{"compound": "indium iron fluoride (InFeF6)", "space_group": "P-1, No. 2", "method": "GGA-PBEsol", "bulk modulus B0 [GPa]": 17}
{"compound": "rubidium osmium fluoride (RbOsF6)", "space_group": "R-3, No. 148", "method": "SevenNet-0 (machine-learned potential)", "bulk modulus B0 [GPa]": 13}